Calculated properties

Within r2SCAN+rVV10, the etch step (*Ge)2(*GeH)Ge(SH) + HCl(g) → (*Ge)(*GeH)GeCl(SH) + *GeH (HCl breaking the Ge-Ge back bond) on Ge(100)-(2×1), with one SH and one H on each dimer, and every SH on the same side of the row (at a site where one Ge atom starts bonded to S at 2.26, Ge at 2.45, Ge at 2.46, Ge at 2.50 Å, 1.28 nm² cell) is found to have a length of the newly formed Ge-Cl bond in the product of 2.21 Å and a length of the newly formed Ge-H bond in the product of 1.53 Å.